orthorhombic hafnium tin oxide (HfSnO₄) in Cmmm, (010) facet, thickness t = 10.3 Å / DFT-PBEsol (remark: doubtful: it includes the strain energy of another functional's geometry) / specific surface energy 1.35 J/m2